crystal; case; functional; remark; result
(2×1) Si(100) with Cl on every dimer atom, one each; "etch step (*Si)SiCl3 + Br(g) → *Si• + SiBrCl3(g) (Br• breaking the last Si-Si back bond; once the site has reacted with 2 Cl2), periodic surface cell, 1.18 nm² in area"; RPBE//r²SCAN+rVV10; "r2SCAN+rVV10 missed its lab check on barriers; a lower path may exist; includes the strain of a crowded layer; its electronic state is in doubt; semilocal DFT tends to lower or remove radicals' barriers"; reverse barrier (from the adsorbed products) 5.70 eV
GaSb (F-43m) with Se on 3.12% of the Sb sites (5.5×10²⁰ cm⁻³); periodic array of neutral dopants, at the undoped r2SCAN+rVV10 lattice, no spin-orbit coupling; TASK on r²SCAN geometries; "not checked against measurements; the mass is rough, as the band is strongly mixed"; band velocity relative to the undoped band's (corrected for the array's band folding, at the Fermi surface) 0.89
amorphous In-Ga-Zn oxide (In:Ga:Zn = 1:2:1); "Ga atom (bonded to 4 O; 3.48 Å from the defect) at interstitial H (charge -1; as H on metal; nearest metals Ga at 1.6 Å, In at 2.1 Å, Zn at 2.9 Å, Zn at 3.4 Å and Zn at 3.4 Å)"; HSE06 on r²SCAN geometries; "such values missed their lab check; a learned potential made the glass; usually not the lowest form at this charge; includes a lasting rearrangement of the glass; the sign means little, as η is near 1"; quadrupole coupling C_Q of ⁷¹Ga 18.6 MHz
lone W adatom on the Zn-alloyed Mo(110) surface, with Zn in 25% of top-layer sites; -; transition-state theory on r²SCAN+rVV10; "not checked against measurements; the added element's arrangement is assumed"; "rate per path of hopping in the easiest direction (25 °C) 4.3e-16 s⁻¹; rate per path of hopping in the easiest direction (100 °C) 1.6e-10 s⁻¹; rate per path of hopping in the easiest direction (250 °C) 0.00034 s⁻¹; rate per path of hopping in the easiest direction (400 °C) 1.1 s⁻¹"
CH2CHNCCH2 adsorbed on Co/Si-terminated CoSi2(110); -; rev-vdW-DF2; "this method missed its lab check on binding energies; the surface itself rearranges"; "harmonic free energy of adsorption at 10 Pa (200 °C) -1.35 eV; harmonic free energy of adsorption at 10 Pa (300 °C) -1.01 eV; harmonic free energy of adsorption at 10 Pa (400 °C) -0.68 eV"
gaseous MnEt(CO)5; name: pentacarbonyl(ethyl)manganese; B2GP-PLYP-D3(BJ)//ωB97X-D3(BJ); "not checked against measurements; the double hybrid and the other functionals disagree"; vertical ionization energy 9.36 eV
fivefold-coordinated site on ScF3(100); reaction Sc(C2H5)2* + F* → Sc vacancy + ScF(C2H5)2(g) at a top Sc atom (originally bonded to 5 F), periodic surface cell, 1.62 nm² in area; RPBE//r²SCAN+rVV10; "not checked against measurements; includes a rearrangement of the surface; the vacancy's form may be peculiar to r2SCAN+rVV10"; desorption energy of the etch product 3.36 eV
amorphous ternary oxide containing indium and gallium in a mole ratio of 1 to 2; O atom (bonded to 3 Ga at 1.81 to 1.99 Å), quenched structure 6, no defects; LAK on r²SCAN geometries; "such values missed their lab check; a learned potential made the glass"; quadrupole coupling C_Q of ¹⁷O 2.92 MHz
initially bare Al(111), then modified (added O: 1.2 per nm²); recoil ejection of AlO from the surface, kick along the outward normal to the group AlO as a whole with ligands that it shared with its neighbours, which has 9 Al-Al and 2 O-Al bonds to the surface and whose Al lies 0.76 Å below the highest atom, 0.83 nm² cell at 0 K; r²SCAN molecular dynamics; "this method missed its lab check on differences between elements' cohesive energies; the threshold for a recoil of one of its atoms alone could be quite different"; "threshold recoil energy 10.7 eV; ratio of the threshold recoil energy to the frozen-atom removal energy 1.59"
adsorbate-free Cu(100) surface; ordered monolayer of the phosphonic acid C6H2F5O3P (R-PO(OH)2 → RPO3H* + ½ H2, R = pentafluorophenyl), molecules packed at 3.94 per nm², 2 to a cell; optB88-vdW on rev-vdW-DF2 geometries; not checked against measurements; reaction energy per molecule (from the uncoated surface and the gas, negative if favourable) -2.42 eV
a shorted capacitor of tetragonal (P4mm) BaTiO3 (001) between O-ended IrO2(110) electrodes; 11 cation planes thick, ending in TiO2, rutile IrO2 strained to fit the film, abrupt single-domain model, polarity named as it started, at the interface that the polarization points toward; r²SCAN+rVV10; "not checked against measurements; the film didn't stay uniform, so its phase and any polarization are only the starting ones"; "distance from the film's outermost cations to the electrode's first plane 1.63 Å; buckling of the electrode's first plane 0.09 Å; Bader charge of the nearer half of the electrode -0.96 e/nm²; mean Bader charge of the film's outermost O -1.13 e; greatest height of the film's O beyond its outermost cations 0.83 Å"
rutile germanium dioxide; Ca_Ge; HSE06 hybrid DFT; -; "zero phonon line (electron capture at charge -1) 2.93 eV; relaxation energy (electron capture at charge -1) 1.34 eV; mean phonon energy (electron capture at charge -1) 61 meV; lower bound on the Huang Rhys factor (electron capture at charge -1) 21.8; classical barrier to nonradiative capture (electron capture at charge -1) 0.47 eV; emission peak if radiative (electron capture at charge -1) 1.59 eV"
additional vanadium atom in the amorphous Si3N4 matrix; averaged over the lowest-energy site in each cell; r2SCAN meta-GGA; "not checked against measurements; a learned potential made the glass; the guest binds to a flaw of the glass in some cells; charge or spin leaves the guest in some cells; inside a band"; transition level above valence band (+4/+3) -0.79 eV
(101) face of α-cristobalite (SiO2) bearing 4.9 single silanols (≡Si–OH) per square nanometre; "reaction O-SiH2(NHtBu)* + H2O2 → O-SiH(NHtBu)(OH)* + H2O (oxidant's insertion; following O-H* + SiH2(NHtBu)2 → O-SiH2(NHtBu)* + tBuNH2; the grafted Si is bonded to one O of the surface), simulation box cross-sectional area: 1.63 nm2"; rev-vdW-DF2//r²SCAN+rVV10; not checked against measurements; "adsorption energy before reaction (negative if bound) -0.73 eV; reaction energy (from the separated reactants to the separated products) -4.48 eV; reaction energy (from the separated reactants to the separated products, at the best site found) -4.66 eV; reaction energy (from the separated reactants to the adsorbed products, before desorption) -5.22 eV; desorption energy of the gaseous product 0.73 eV"
bare θ-TaN(0001), ending in Ta; ordered monolayer of the thiol C10H5F17S (R-SH → RS* + ½ H2, R = 1H,1H,2H,2H-perfluorodecyl), molecules packed at 2.69 per nm², 1 to a cell; BEEF-vdW on rev-vdW-DF2 geometries; "this kind of calculation missed its lab check; such changes were mostly too negative"; change in work function on coating -0.65 eV
anatase (titanium dioxide); N_O-N_O associate, charge -1, spin 1/2, about C1 symmetry, nucleus: O with 3 Ti at 1.92 to 2.00 Å, 2.53 Å from the atom with the most spin; r²SCAN on HSE06 geometries; "this charge is never the stable one; in a test radical the isotropic part was over 25% off the all-electron value"; "isotropic ¹⁷O hyperfine coupling a -2.19 MHz; axial ¹⁷O hyperfine coupling b (A∥ = a + 2b) -2.37 MHz"